Simulation summary

crystal	system	method	remark	result
H₂O* + I* ⟶ HI* + OH* on the mixed Ni-Si termination of NiSi(010) with axes b < a < c	-	rev-vdW-DF2	-	O-H bond length in the transition state (breaking bond) 2.95 Å; TS H···I distance (bond formation) 1.66 Å; ν_imag of the transition state (magnitude, slab frozen) 112 cm-1; net charge on the adsorbate at the saddle point (Bader partitioning) -0.76 e; ZPE correction to Ea,fwd -0.12 eV
bond-breaking step H₂O* → OH* + H* on bromine-precovered molybdenum (321), 7.2 Br nm⁻²	simulation cell of 1.11 nm² in the surface plane	rev-vdW-DF2	-	O-H bond length in the transition state (breaking bond) 1.29 Å; ν_imag of the transition state (magnitude, slab frozen) 1371 cm-1; net charge on the adsorbate at the saddle point (Bader partitioning) -0.42 e; ZPE correction to Ea,fwd -0.19 eV
CH₃CH₂OH* → CH₃CH₂O* + H* on EtCp-precovered Rh(111) (1.9 EtCp/nm²)	simulation cell of 1.57 nm² in the surface plane	rev-vdW-DF2	-	O-H bond length in the transition state (breaking bond) 1.51 Å; ν_imag of the transition state (magnitude, slab frozen) 643 cm-1; net charge on the adsorbate at the saddle point (Bader partitioning) -0.34 e; ZPE correction to Ea,fwd -0.22 eV
the reaction OH* → H* + O* on Si-terminated Mo3Si(110) precovered with 17.7 O per nm²	1.35 nm² cell	rev-vdW-DF2	the layer has a lower arrangement that the search missed; the barrier may be too high, as the path starts above the reactants' lowest state; the surface itself rearranges; counts from the reactant's rearranged layer; the top may be too high, as its layer is in a higher form than the reactant's; may include a further rebuilding of the surface	O-H bond length in the transition state (breaking bond) 1.26 Å; ν_imag of the transition state (magnitude, slab frozen) 1187 cm-1; net charge on the adsorbate at the saddle point (Bader partitioning) -1.17 e; ZPE correction to Ea,fwd -0.15 eV
loss of one H atom from adsorbed CHOH to the surface, forming HCO* and H*, on Si-terminated Mo₅Si₃(110)	-	rev-vdW-DF2	-	O-H bond length in the transition state (breaking bond) 1.36 Å; ν_imag of the transition state (magnitude, slab frozen) 1409 cm-1; net charge on the adsorbate at the saddle point (Bader partitioning) -1.23 e; ZPE correction to Ea,fwd -0.19 eV
CHOH* → HCO* + H* on the Si/Ti-terminated C54-TiSi₂(131) surface (lattice parameters a < b < c)	-	rev-vdW-DF2	-	O-H bond length in the transition state (breaking bond) 1.30 Å; ν_imag of the transition state (magnitude, slab frozen) 1331 cm-1; net charge on the adsorbate at the saddle point (Bader partitioning) -1.40 e; ZPE correction to Ea,fwd -0.16 eV